DFT results

Q: What does r2SCAN give for B2 Ir2 Mn1 [P3̄m1, No. 164]?
A: The ρ is 13.06 g/cm3, the energy relative to competing phases is 117 meV per atom, the cohesive energy E_c is 6.21 eV/atom and the density of states at the Fermi level is 0.46 per eV per atom.

Task: estimate the r²SCAN+U result for Ga3 O6 Ti1 [P1̄, No. 2].
Answer: ρ 5.38 g/cm3 and energy relative to competing phases 27 meV per atom

As measured, Al2O3 (hexagonal, R-3c) has a density of 3.95 g/cm³. As measured, Al2O3 (phase not stated) has a cohesive energy of 6.39 eV per atom.
Q: What does r2SCAN give for alumina (Al₂O₃) [Cc, No. 9]?
A: The ρ is 2.69 g/cm3, the energy relative to competing phases is 151 meV per atom and the cohesive energy E_c is 6.30 eV/atom.

Task: estimate the r2SCAN result for Sr2CaY2Fe2Nb2As2N6S [I4/mmm].
Answer: ρ 5.28 g/cm3, energy relative to competing phases 8 meV per atom and cohesive energy E_c 5.48 eV/atom

Q: What does r²SCAN+rVV10 give for Hg1 Mo1 Se6 Th1 [P6̄2c, No. 190]?
A: The ρ is 8.25 g/cm3, the energy relative to competing phases is 368 meV per atom, the cohesive energy E_c is 3.90 eV/atom and the density of states at the Fermi level is 0.38 per eV per atom.

Measurements on CuO (C2/c) find a density of 6.45 g/cm³ (298 K).
Task: estimate the r²SCAN+U result for cupric oxide (CuO) [P6₂22, No. 180].
Answer: ρ 6.73 g/cm3 and energy relative to competing phases 80 meV per atom

Q: What does r²SCAN+rVV10 give for Te4 V1 Zr1 [P2/m, No. 10]?
A: The ρ is 6.41 g/cm3, the energy relative to competing phases is 74 meV per atom, the cohesive energy E_c is 4.22 eV/atom and the density of states at the Fermi level is 0.36 per eV per atom.

Task: estimate the r²SCAN+U result for Co1 Ga2 O6 Pt1 [Pbam, No. 55].
Answer: ρ 7.59 g/cm3 and energy relative to competing phases 22 meV per atom

Task: estimate the r2SCAN result for Co1 Fe1 Nb2 [Cm, No. 8].
Answer: ρ 8.61 g/cm3, energy relative to competing phases 56 meV per atom, cohesive energy E_c 5.62 eV/atom and density of states at the Fermi level 0.84 per eV per atom

Task: estimate the r²SCAN+rVV10 result for Nb1 Ru1 Se4 [P2/m, No. 10].
Answer: ρ 6.69 g/cm3, cohesive energy E_c 4.67 eV/atom and density of states at the Fermi level 0.465 per eV per atom

Q: What does r²SCAN+rVV10 give for Au2 O3 Sb1 [P3̄1m, No. 162]?
A: The ρ is 10.41 g/cm3, the energy relative to competing phases is 204 meV per atom, the cohesive energy E_c is 3.85 eV/atom and the density of states at the Fermi level is 0.29 per eV per atom.

Task: estimate the r²SCAN+rVV10 result for OsSe6 [C2].
Answer: ρ 6.94 g/cm3, energy relative to competing phases 51 meV per atom and cohesive energy E_c 3.62 eV/atom

Q: What does r2SCAN give for Al2 Ba2 Te5 [Pbca, No. 61]?
A: The ρ is 4.91 g/cm3, the energy relative to competing phases is 17 meV per atom and the cohesive energy E_c is 3.81 eV/atom.

Q: What does r2SCAN give for Ge4 Mn6 Sc3 Si2 Ti3 [P6̄2m, No. 189]?
A: The ρ is 5.65 g/cm3, the energy relative to competing phases is 26 meV per atom, the cohesive energy E_c is 4.55 eV/atom and the density of states at the Fermi level is 0.59 per eV per atom.

Task: estimate the r2SCAN result for Nb1 O5 Sc2 [P1, No. 1].
Answer: ρ 4.51 g/cm3, energy relative to competing phases 82 meV per atom and cohesive energy E_c 6.99 eV/atom

Q: What does r²SCAN+rVV10 give for B2 Bi1 Se6 [P2/c, No. 13]?
A: The ρ is 4.52 g/cm3, the energy relative to competing phases is 38 meV per atom and the cohesive energy E_c is 3.68 eV/atom.

Task: estimate the r2SCAN result for MgGa2TiO6 [P-1].
Answer: ρ 4.69 g/cm3, energy relative to competing phases 30 meV per atom and cohesive energy E_c 5.55 eV/atom

Q: What does r²SCAN+U+rVV10 give for F7 Mo1 Se1 [P3m1, No. 156]?
A: The ρ is 3.65 g/cm3 and the energy relative to competing phases is 69 meV per atom.

Q: What does r2SCAN give for NaWN2 [P63/mmc]?
A: The ρ is 8.79 g/cm3, the energy relative to competing phases is 59 meV per atom and the density of states at the Fermi level is 0.37 per eV per atom.

Task: estimate the r²SCAN+rVV10 result for Ba1 Cu2 S2 [P3̄m1, No. 164].
Answer: ρ 5.52 g/cm3, energy relative to competing phases 90 meV per atom and cohesive energy E_c 4.38 eV/atom

Q: What does r2SCAN give for Nb2 Si1 Sn2 Zr3 [I4/m, No. 87]?
A: The ρ is 7.58 g/cm3, the energy relative to competing phases is 76 meV per atom, the cohesive energy E_c is 5.71 eV/atom and the density of states at the Fermi level is 0.63 per eV per atom.

Task: estimate the r²SCAN+U result for ilmenite-type CoMnO₃.
Answer: ρ 5.55 g/cm3

Q: What does r2SCAN give for Be1 Co2 Si1 [Fm3̄m, No. 225]?
A: The ρ is 6.85 g/cm3, the energy relative to competing phases is -53 meV per atom, the cohesive energy E_c is 4.98 eV/atom and the density of states at the Fermi level is 0.28 per eV per atom.

Task: estimate the r²SCAN+rVV10 result for Au1 Sb1 Te3 [P2₁/m, No. 11].
Answer: ρ 8.36 g/cm3, energy relative to competing phases 56 meV per atom, cohesive energy E_c 2.87 eV/atom and density of states at the Fermi level 0.55 per eV per atom

Q: What does r2SCAN give for Al3 N4 Y1 [Pca2₁, No. 29]?
A: The ρ is 4.01 g/cm3, the energy relative to competing phases is 49 meV per atom and the cohesive energy E_c is 5.92 eV/atom.

Task: estimate the r²SCAN+rVV10 result for Mo2Se5 [R-3m].
Answer: ρ 6.41 g/cm3, energy relative to competing phases 193 meV per atom, cohesive energy E_c 4.10 eV/atom and density of states at the Fermi level 0.43 per eV per atom

Q: What does r²SCAN+rVV10 give for Zr2SnO6 [P42/mnm]?
A: The ρ is 5.83 g/cm3, the energy relative to competing phases is 75 meV per atom and the cohesive energy E_c is 6.72 eV/atom.

Q: What does r2SCAN give for La1 N6 Nb1 Ta2 [C2/m, No. 12]?
A: The ρ is 8.34 g/cm3, the energy relative to competing phases is 105 meV per atom and the cohesive energy E_c is 6.74 eV/atom.

Q: What does r²SCAN+rVV10 give for B2 H2 O5 Sr1 [P2₁, No. 4] (spin polarization neglected)?
A: The ρ is 3.69 g/cm3 and the cohesive energy E_c is 5.72 eV/atom.

Task: estimate the r²SCAN+rVV10 result for F1 Rb3 S2 [P4/mmm, No. 123].
Answer: ρ 3.24 g/cm3, energy relative to competing phases 46 meV per atom and cohesive energy E_c 3.25 eV/atom

Task: estimate the r²SCAN+rVV10 result for Fe1 Nb1 Te2 [Pmna, No. 53].
Answer: ρ 7.11 g/cm3, energy relative to competing phases 63 meV per atom, cohesive energy E_c 4.52 eV/atom and density of states at the Fermi level 0.37 per eV per atom

Q: What does r²SCAN+rVV10 give for V2P3 [Cmcm]?
A: The ρ is 4.68 g/cm3, the cohesive energy E_c is 4.80 eV/atom and the density of states at the Fermi level is 0.292 per eV per atom.